r2SCAN run on monoclinic MnPt₂Cu₆ (C2/m, no. 12), (100) surface, d_slab = 5.3 Å (remark: not the ground state) finished: DOS near EF (about ±0.2 eV) = 0.308 states/eV per atom, spin polarisation near the Fermi level = -13.53 %, maximum atom-resolved spin moment = 4.001 μB
PBEsol run on monoclinic Hf₂Nb₃C₂N₃ (C2/m, no. 12), (100) surface, d_slab = 9.2 Å finished: DOS near EF (about ±0.2 eV) = 0.541 states/eV per atom
HSE06 run on hexagonal YZn₂Ga (P6₃/mmc, no. 194) finished: DOS near EF (about ±0.2 eV) = 0.139 states/eV per atom
PBEsol run on tetragonal Sr₂MgIn₂ (P4/mbm, no. 127), (100) surface, d_slab = 11.9 Å finished: DOS near EF (about ±0.2 eV) = 0.768 states/eV per atom
PBEsol+SOC run on hexagonal Ir₅Co (P6̄2m, no. 189) (remark: not the ground state) finished: DOS near EF (about ±0.2 eV) = 1.285 states/eV per atom, maximum atom-resolved spin moment = 1.027 μB, largest magnitude of the atomic orbital moment μL = 0.016 μB
r2SCAN run on tetragonal Mg₂Y (I4₁/amd, no. 141), (001) surface, d_slab = 6.9 Å finished: DOS near EF (about ±0.2 eV) = 0.767 states/eV per atom
r²SCAN+SOC run on rhombohedral Ti₂GeN (R3̄m, no. 166), (112̄0) surface, d_slab = 4.5 Å finished: DOS near EF (about ±0.2 eV) = 0.717 states/eV per atom
r2SCAN run on InSnBi (F-43m), (110) surface, 10.3 Å film finished: DOS near EF (about ±0.2 eV) = 0.481 states/eV per atom